First-principles data

Task: estimate the r²SCAN result for GaLa2N3 (C2/c, No. 15).
Answer: formation energy from the elements -1.26 eV atom⁻¹

Task: estimate the r²SCAN result for the (201) surface of Al4CaS7 (Pmn2_1, No. 31) (remark: perhaps lowered by a distortion).
Answer: E_surf 0.54 J m-2

Q: What does PBEsol give for Nb2Se (C2/m)?
A: The formation energy from the elements is -0.58 eV atom⁻¹.

Q: What does r²SCAN give for Y3FeAl3Si2 (P-62m)?
A: The γ (most stable face and termination) is 1.25 J m-2.

In the lab, ZnIn2S4 (layered) shows a band gap of 2.96 eV (77 K, E perpendicular to c, reflectivity).
Task: estimate the G0W0 with spin-orbit coupling result for ZnIn2S4 (R3m).
Answer: calculated VBM–CBM gap 1.31 eV

Task: estimate the HSE06+D3 result for Ag2CdSiTe4 (I-42m, No. 121).
Answer: formation energy from the elements -0.17 eV atom⁻¹

Task: estimate the r²SCAN result for AlMg2Tm3 (P4/mmm, No. 123) (remark: 4f moments left out; the magnetic order is undecided).
Answer: net spin moment 0.06 μB per atom

Task: estimate the r2SCAN+rVV10 result for the (021) surface of HfNi3 (Pmmn, No. 59) (non-spin-polarized).
Answer: E_surf 2.69 J m-2